Calculated properties

Task: estimate the B3LYP-D4/C-PCM result for the aqueous cleavage of the Ge-O bond of Ge(OH)3-OGe(OH)3 (a cluster model of GeO2) by acid hydrolysis with H3O⁺ (3 further explicit waters, etchant at 1 mol/L, associative path) (remark: this method missed its lab check; probably too high, as the hydronium must stay beside the bond).
Answer: Gibbs free energy increase at 25 °C between the two points that define the ωB97M-V barrier 51.5 kJ mol⁻¹

Q: What does B3LYP-D4/C-PCM give for the reaction of the SiO2 model cluster SiF3-OSi(OH)3 with HF2⁻ and NH4⁺ in water that breaks the Si–O bond (extra explicit H2O: 3, etchant: 1 mol/L, preassociated, mechanism: associative) (remark: this method missed its lab check)?
A: The Gibbs free energy increase at 25 °C between the two points that define the ωB97M-V barrier is 29.3 kJ mol⁻¹.